At the GW (G₀W₀@r2SCAN) level, Cd3Mg2Se5 (I-4m2, #119) shows a computed minimum direct band gap of 2.69 eV, a quasiparticle weight at the valence band maximum of 0.78, a quasiparticle renormalization factor Z at the CBM of 0.81, a computed Eg (with SOC) of 2.58 eV and a computed minimum direct band gap with spin-orbit coupling of 2.58 eV.
At the DFT (r2SCAN) level, ZrTl2F6 (P42/mnm, #136) shows a computed minimum direct band gap of 5.40 eV and a computed Eg (with SOC) of 4.90 eV.
At the r2SCAN+rVV10 level, CuScSnTe3 (Cmcm) shows a computed minimum direct band gap of 0.72 eV and a computed Eg (with SOC) of 0.07 eV.
According to hybrid DFT (HSE06), RbMnRu2O8 (P-1) has a computed minimum direct band gap of 1.86 eV.
At the hybrid DFT (HSE06) level, C10H6I2 (Cc, #9) shows a computed minimum direct band gap of 2.08 eV, a computed Eg (with SOC) of 2.04 eV and a computed minimum direct band gap with spin-orbit coupling of 2.06 eV.
According to DFT (r2SCAN), MgHgS2 (Cm) has a computed minimum direct band gap of 1.49 eV and a computed Eg (with SOC) of 1.48 eV.
According to r2SCAN+rVV10, MnBi2Na3Se6 (P-1, #2) has a computed minimum direct band gap of 0.19 eV and a computed Eg (with SOC) of 0.08 eV.
According to hybrid DFT (HSE06), Cs2SiSeS2 (C2/m, #12) has a computed minimum direct band gap of 3.83 eV and a computed Eg (with SOC) of 3.70 eV.
At the hybrid DFT (HSE06) level, CuHgF3 (P-1) shows a computed minimum direct band gap of 3.66 eV and a computed Eg (with SOC) of 3.53 eV.
At the hybrid DFT (HSE06) level, CuMgYP2 (P3m1, #156) shows a computed minimum direct band gap of 1.95 eV and a computed Eg (with SOC) of 0.75 eV.
At the r2SCAN+rVV10 level, Tm2Rb3SbTe6 (C2/m, #12) (remark: 4f levels left out) shows a computed minimum direct band gap of 2.29 eV.
According to r2SCAN+rVV10, C22H30N4O6 (P-1, #2) has a computed minimum direct band gap of 2.17 eV.